Task: estimate the PBEsol on HSE06 geometries result for an O vacancy (charge 0; 3.3 Å into the amorphous Al2O3 from the interface; nearest its centre are Al at 1.8 Å, Al at 1.8 Å and Al at 1.9 Å) in a stack of amorphous Al2O3 on amorphous In3GaZn2O8 (remark: atoms' shifts narrowly missed their lab check; one small model of the interface).
Answer: defect-induced initial-state O 1s core-level shift for one atom 3.3 Å from the defect center 0.06 eV and defect-induced initial-state O 1s core-level shift for one atom 3.7 Å from the defect center 0.11 eV

Task: estimate the PBEsol on r²SCAN geometries result for interstitial O (1.4 Å outside the electrode's outer plane; nearest its centre are O at 0.0 Å, W at 2.1 Å and W at 2.2 Å) in a stack of amorphous HfO2 between W(110) electrodes with 6.2 more O per nm² (remark: atoms' shifts narrowly missed their lab check; one small model of the interface; the stack has a lower, rebuilt form).
Answer: defect-induced initial-state O 1s core-level shift for one atom 2.7 Å from the defect center 0.02 eV, defect-induced initial-state O 1s binding-energy shift averaged over 2 atoms 3.1 Å from the defect center 0.04 eV, defect-induced initial-state W 4f core-level shift for one atom 3.2 Å from the defect center -0.05 eV, defect-induced initial-state O 1s core-level shift for one atom 3.3 Å from the defect center 0.05 eV, defect-induced initial-state Hf 4f core-level shift for one atom 3.5 Å from the defect center 0.01 eV and defect-induced initial-state W 4f core-level shift for one atom 3.6 Å from the defect center 0.05 eV

Q: What does PBEsol on HSE06 geometries give for interstitial H (charge +1; 0.1 Å into the amorphous SiO2 from the interface at the N face (000-1) of GaN; nearest its centre are H at 0.0 Å, N at 1.0 Å and O at 2.3 Å) in a stack of GaN with SiO2 films on its polar faces (remark: atoms' shifts narrowly missed their lab check; one small model of the interface)?
A: The defect-induced initial-state O 1s core-level shift for one atom 2.7 Å from the defect center is 1.06 eV, the defect-induced initial-state Si 2p core-level shift for one atom 3.1 Å from the defect center is 0.12 eV, the defect-induced initial-state O 1s core-level shift for one atom 3.1 Å from the defect center is 1.02 eV, the defect-induced initial-state Si 2p core-level shift for one atom 3.2 Å from the defect center is 0.17 eV, the defect-induced initial-state N 1s core-level shift for one atom 3.2 Å from the defect center is 0.18 eV and the defect-induced initial-state O 1s core-level shift for one atom 3.3 Å from the defect center is 0.20 eV.

Task: estimate the PBEsol on HSE06+D3(BJ) geometries result for an O vacancy (charge +1; spin moment 1 μB; 3.2 Å into the amorphous HfO2 from the interface; nearest its centre are Hf at 1.9 Å, Hf at 2.0 Å and O at 2.4 Å) in a stack of amorphous HfO2 on monolayer WS2 (remark: atoms' shifts narrowly missed their lab check; one small model of the interface).
Answer: defect-induced initial-state O 1s core-level shift for one atom 3.0 Å from the defect center 0.27 eV, defect-induced initial-state O 1s core-level shift for one atom 3.2 Å from the defect center 0.25 eV, defect-induced initial-state Hf 4f core-level shift for one atom 3.2 Å from the defect center 0.17 eV, defect-induced initial-state O 1s binding-energy shift averaged over 2 atoms 3.3 Å from the defect center 0.16 eV, defect-induced initial-state O 1s core-level shift for one atom 3.4 Å from the defect center 0.25 eV and defect-induced initial-state Hf 4f core-level shift for one atom 3.5 Å from the defect center 0.20 eV

Task: estimate the PBEsol on r²SCAN geometries result for Si on Mo's site (0.3 Å into the electrode from the electrode's outer plane; nearest its centre are Si at 0.0 Å, Mo at 2.5 Å and Mo at 2.6 Å) in a stack of amorphous Al2O3 between Mo(110) electrodes with 6.2 more O per nm² (remark: atoms' shifts narrowly missed their lab check; one small model of the interface; the stack has a lower, rebuilt form).
Answer: defect-induced initial-state O 1s core-level shift for one atom 2.8 Å from the defect center -0.77 eV, defect-induced initial-state Mo 3d core-level shift for one atom 2.9 Å from the defect center 0.04 eV, defect-induced initial-state Mo 3d core-level shift for one atom 3.0 Å from the defect center -0.01 eV, defect-induced initial-state O 1s core-level shift for one atom 3.1 Å from the defect center -1.08 eV, defect-induced initial-state Mo 3d core-level shift for one atom 3.2 Å from the defect center 0.03 eV and defect-induced initial-state O 1s core-level shift for one atom 3.2 Å from the defect center -0.03 eV

Q: What does PBEsol on HSE06 geometries give for a regular Si-Si bond with added F (charge +1; 0.2 Å into the amorphous SiO2 from the interface; nearest its centre are F at 0.1 Å, Si at 1.7 Å and Si at 1.7 Å) in a stack of SiO2 on Si(001) (remark: atoms' shifts narrowly missed their lab check; one small model of the interface)?
A: The defect-induced initial-state O 1s core-level shift for one atom 5.1 Å from the defect center is 0.45 eV.

Task: estimate the PBEsol on HSE06 geometries result for an O vacancy (charge +2; 2.5 Å into the monoclinic HfO2 from the interface; nearest its centre are O at 1.8 Å, O at 2.2 Å and Hf at 2.3 Å) in a stack of m-HfO2(001)/a-SiO2 heterostructure (remark: atoms' shifts narrowly missed their lab check; one small model of the interface).
Answer: defect-induced O 1s core-level binding energy shift (initial-state approximation, mean of 2 atoms at 2.5 Å from the defect centre, lower-valued of 2 groups there) 0.45 eV, defect-induced O 1s XPS binding energy shift in the initial-state approximation for the one atom of the higher-valued of 2 types located 2.5 Å from the center of the defect 0.96 eV, defect-induced initial-state O 1s core-level shift for one atom 2.8 Å from the defect center 0.57 eV, defect-induced initial-state O 1s core-level shift for one atom 3.0 Å from the defect center 0.39 eV, defect-induced initial-state O 1s core-level shift for one atom 3.2 Å from the defect center 0.43 eV and defect-induced initial-state O 1s core-level shift for one atom 3.6 Å from the defect center 0.64 eV

Task: estimate the PBEsol on HSE06 geometries result for an O vacancy (charge +2; 1.9 Å into the amorphous ZrO2 from the interface; nearest its centre are O at 0.8 Å, Zr at 2.1 Å and Zr at 2.2 Å) in a stack of amorphous ZrO2 on amorphous Al2O3 (remark: atoms' shifts narrowly missed their lab check; one small model of the interface; includes a wider rearrangement of the stack; atoms move off their sites; the defect has rebonded away from its first site).
Answer: defect-induced initial-state O 1s core-level shift for one atom 3.5 Å from the defect center 0.36 eV, defect-induced initial-state O 1s core-level shift for one atom 3.6 Å from the defect center 0.18 eV, defect-induced initial-state Zr 3d core-level shift for one atom 3.6 Å from the defect center 0.44 eV, defect-induced initial-state Al 2p core-level shift for one atom 3.6 Å from the defect center 0.25 eV and defect-induced initial-state Zr 3d core-level shift for one atom 3.7 Å from the defect center 0.20 eV

Q: What does PBEsol on HSE06 geometries give for interstitial H (charge +1; 0.3 Å into the amorphous Al2O3 from the interface; nearest its centre are H at 0.0 Å, O at 1.0 Å and H at 2.2 Å) in a stack of Al2O3 film on the As-terminated In0.5Ga0.5As(001) substrate (remark: atoms' shifts narrowly missed their lab check; one small model of the interface; the alloy is an ordered stand-in; includes a wider rearrangement of the stack)?
A: The defect-induced O 1s XPS binding energy shift in the initial-state approximation for the one atom of the higher-valued of 2 types located 3.3 Å from the center of the defect is 0.39 eV, the defect-induced initial-state Al 2p core-level shift for one atom 3.4 Å from the defect center is -0.19 eV, the initial-state O 1s core-electron binding energy shift (ΔCEBE) induced by the defect on one atom lying 3.4 Å from its centre, the lower in value of 2 classes at that radius is 0.37 eV, the defect-induced O 1s XPS binding energy shift in the initial-state approximation for the one atom of the higher-valued of 2 types located 3.4 Å from the center of the defect is 0.72 eV, the initial-state O 1s core-electron binding energy shift (ΔCEBE) induced by the defect on one atom lying 3.5 Å from its centre, the lower in value of 2 classes at that radius is 0.17 eV and the defect-induced O 1s XPS binding energy shift in the initial-state approximation for the one atom of the higher-valued of 2 types located 3.5 Å from the center of the defect is 0.51 eV.

Task: estimate the PBEsol on HSE06 geometries result for an O vacancy with 2 Al in place of 2 Hf beside it (charge 0; 1.1 Å into the amorphous HfO2 from the interface; nearest its centre are O at 1.0 Å, Al at 1.4 Å and O at 1.4 Å) in a stack of amorphous HfO2 on amorphous In3GaZn2O8 (remark: atoms' shifts narrowly missed their lab check; one small model of the interface; includes a wider rearrangement of the stack; atoms move off their sites).
Answer: defect-induced initial-state O 1s core-level shift for one atom 1.0 Å from the defect center -0.74 eV, defect-induced initial-state O 1s core-level shift for one atom 1.4 Å from the defect center -0.12 eV, defect-induced initial-state O 1s binding-energy shift averaged over 2 atoms 2.7 Å from the defect center 0.03 eV, defect-induced initial-state Zn 2p core-level shift for one atom 2.8 Å from the defect center -0.61 eV, defect-induced initial-state O 1s core-level shift for one atom 2.8 Å from the defect center -0.18 eV and initial-state O 1s core-electron binding energy shift (ΔCEBE) induced by the defect on one atom lying 3.0 Å from its centre, the lower in value of 2 classes at that radius -0.38 eV

Task: estimate the PBEsol on HSE06 geometries result for an O vacancy (charge +1; spin moment 1 μB; 2.0 Å into the amorphous SiO2 from the interface at the Si face (0001) of 4H-SiC; nearest its centre are O at 1.6 Å, Si at 1.9 Å and C at 2.2 Å) in a stack of N-incorporated SiO2 on the polar surfaces of 4H-SiC (remark: atoms' shifts narrowly missed their lab check; one small model of the interface; atoms move off their sites; the carrier is trapped on other atoms nearby).
Answer: defect-induced initial-state O 1s core-level shift for one atom 1.6 Å from the defect center 0.30 eV, defect-induced initial-state Si 2p core-level shift for one atom 1.9 Å from the defect center -0.01 eV, defect-induced initial-state C 1s core-level shift for one atom 2.2 Å from the defect center 0.23 eV, defect-induced initial-state O 1s core-level shift for one atom 2.7 Å from the defect center 0.18 eV, defect-induced initial-state Si 2p core-level shift for one atom 2.8 Å from the defect center 0.51 eV and defect-induced initial-state N 1s core-level shift for one atom 2.9 Å from the defect center 0.69 eV

Task: estimate the PBEsol on HSE06 geometries result for an O vacancy with 2 La in place of 2 Hf beside it (charge 0; 1.6 Å into the amorphous HfO2 from the interface; nearest its centre are La at 1.7 Å, La at 1.7 Å and O at 2.0 Å) in a stack of amorphous HfO2/amorphous In2O3 heterostructure (remark: atoms' shifts narrowly missed their lab check; one small model of the interface; includes a wider rearrangement of the stack).
Answer: defect-induced initial-state O 1s core-level shift for one atom 2.0 Å from the defect center -0.45 eV, defect-induced initial-state O 1s core-level shift for one atom 2.2 Å from the defect center 0.15 eV, defect-induced initial-state O 1s core-level shift for one atom 2.7 Å from the defect center -0.06 eV, defect-induced initial-state O 1s core-level shift for one atom 2.9 Å from the defect center -0.14 eV, defect-induced initial-state O 1s core-level shift for one atom 3.0 Å from the defect center 0.23 eV and defect-induced initial-state O 1s core-level shift for one atom 3.1 Å from the defect center 0.72 eV

Q: What does PBEsol on HSE06 geometries give for interstitial H (charge -1; 3.7 Å into the amorphous HfO2 from the SiO2/HfO2 interface nearest the channel's lower face; nearest its centre are H at 0.0 Å, Hf at 2.0 Å and Hf at 2.2 Å) in a stack of HfO2/SiO2 gate stack on Si(110) (remark: atoms' shifts narrowly missed their lab check; one small model of the interface; includes a wider rearrangement of the stack)?
A: The defect-induced initial-state O 1s core-level shift for one atom 3.4 Å from the defect center is 0.04 eV, the initial-state O 1s core-electron binding energy shift (ΔCEBE) induced by the defect on one atom lying 3.7 Å from its centre, the lower in value of 2 classes at that radius is -0.07 eV, the defect-induced O 1s XPS binding energy shift in the initial-state approximation for the one atom of the higher-valued of 2 types located 3.7 Å from the center of the defect is 0.00 eV and the defect-induced initial-state Hf 4f core-level shift for one atom 3.9 Å from the defect center is 0.03 eV.

Q: What does PBEsol on HSE06 geometries give for an O vacancy with added N (charge +1; 5.3 Å into the amorphous Al2O3 from the interface; nearest its centre are N at 0.0 Å, O at 1.5 Å and Al at 1.9 Å) in a stack of amorphous Al2O3 on amorphous InGaZn4O7 (remark: atoms' shifts narrowly missed their lab check; one small model of the interface)?
A: The defect-induced O 1s XPS binding energy shift in the initial-state approximation for the one atom of the higher-valued of 2 types located 3.1 Å from the center of the defect is 0.47 eV, the defect-induced initial-state O 1s core-level shift for one atom 3.2 Å from the defect center is 0.22 eV and the defect-induced initial-state Al 2p core-level shift for one atom 3.2 Å from the defect center is 0.36 eV.

Task: estimate the PBEsol on HSE06 geometries result for a Ga vacancy with added 2 H (charge +2; spin moment 1 μB; 2.3 Å into the amorphous InGaZnO4 from the interface; nearest its centre are O at 1.7 Å, O at 2.0 Å and H at 2.3 Å) in a stack of amorphous HfO2 on amorphous InGaZnO4 (remark: atoms' shifts narrowly missed their lab check; one small model of the interface; includes a wider rearrangement of the stack; atoms move off their sites).
Answer: defect-induced ΔEB(O 1s) (initial state, one atom 2.9 Å from the defect center, 2nd highest of 3 distinct values there) 0.61 eV, defect-induced initial-state O 1s binding-energy shift for one atom 2.9 Å from the defect center (highest value among 3 site types at that distance) 0.80 eV, defect-induced initial-state Zn 2p core-level shift for one atom 2.9 Å from the defect center 0.18 eV, defect-induced initial-state Zn 2p core-level shift for one atom 3.0 Å from the defect center 0.67 eV, defect-induced initial-state Ga 2p core-level shift for one atom 3.3 Å from the defect center 0.27 eV and defect-induced initial-state O 1s core-level shift for one atom 3.9 Å from the defect center 0.94 eV

Task: estimate the PBEsol on HSE06 geometries result for an O vacancy with added 2 F (charge 0; 5.3 Å into the amorphous SiO2 from the interface; nearest its centre are O at 1.4 Å, Si at 1.9 Å and O at 2.0 Å) in a stack of amorphous SiO2 on amorphous InGaZnO4 (model 2) (remark: atoms' shifts narrowly missed their lab check; one small model of the interface).
Answer: defect-induced initial-state O 1s core-level shift for one atom 1.4 Å from the defect center 0.26 eV, defect-induced initial-state Si 2p core-level shift for one atom 1.9 Å from the defect center 0.18 eV, defect-induced initial-state O 1s core-level shift for one atom 2.0 Å from the defect center 0.14 eV, defect-induced initial-state Si 2p core-level shift for one atom 2.2 Å from the defect center 0.11 eV, defect-induced initial-state O 1s core-level shift for one atom 2.3 Å from the defect center 0.35 eV and defect-induced initial-state O 1s core-level shift for one atom 2.6 Å from the defect center 0.20 eV